Computed values

unsupported slab model of β-Ga₂O₃(100) built from 6 cation layers of the C2/m crystal, Miller indices for a 12.2 × 3.0 × 5.8 Å cell, 2×1 supercell, unpassivated, 2 Zn_Ga + 1 V_O per 35 Å² cell, dopants in the central layers; one-shot HSE06 on r2SCAN+rVV10 orbitals and geometries (remark: not checked against measurements); solution energy (taking up wurtzite ZnO and giving off β-Ga2O3): 0.821 eV per Zn